DFT results

Q: What does r2SCAN-D4//ωB97X-D3(BJ) give for gaseous AlEtCl (name: chloro(ethyl)aluminium)?
A: The adiabatic ionization energy is 6.97 eV.